{"compound": "HfCo6Ge6", "space_group": "P6/mmm", "system": "ε_biax = -1.2% in the (0001) plane", "method": "GGA-PBEsol", "strain perpendicular to the (0001) plane [%]": 0.628}
{"compound": "ZrC", "space_group": "P6_3mc", "system": "ε_biax = -1% in the (0001) plane", "method": "GGA-PBEsol", "strain perpendicular to the (0001) plane [%]": 1.702}